Simulation summary

DFT-r2SCAN gives cubic TaCoNi₄ [F4̄3m] a 5d-projected electron count per Ta site in the occupied bands of 4.1, an E_F-referenced center of mass of the occupied Ta 5d partial DOS of -3.13 eV, a 3d-projected electron count per Co site in the occupied bands of 7.7, an E_F-referenced center of mass of the occupied Co 3d partial DOS of -2.38 eV, a 3d-projected electron count per Ni site in the occupied bands of 8.8 and an E_F-referenced center of mass of the occupied Ni 3d partial DOS of -2.38 eV. r²SCAN+rVV10 gives rhombohedral RbNa₂LaCl₆ [R3] a 4p-projected electron count per Rb site in the occupied bands of 6.0, an occupied Rb 4p band centre relative to the VBM of -8.12 eV, a 5d-projected electron count per La site in the occupied bands of 1.5, a 4f-projected electron count per La site in the occupied bands of 0.2, an occupied La 4f band centre relative to the VBM of -0.59 eV and a 3p-projected electron count per Cl site in the occupied bands of 5.6. r²SCAN+U gives hexagonal Ba₃Fe₂RhO₉ [P6₃mc] a 5p-projected electron count per Ba site in the occupied bands of 5.9, an occupied Ba 5p band centre relative to the VBM of -10.68 eV, a 3d-projected electron count per Fe site in the occupied bands of 5.7, an occupied Fe 3d band centre relative to the VBM of -5.25 eV, a 4d-projected electron count per Rh site in the occupied bands of 6.6 and an occupied Rh 4d band centre relative to the VBM of -4.72 eV. DFT-r2SCAN predicts that Y2CuGe3 [Pmm2] has a 4p-projected electron count per Ge site in the occupied bands of 3.0 and an E_F-referenced center of mass of the occupied Ge 4p partial DOS of -3.63 eV.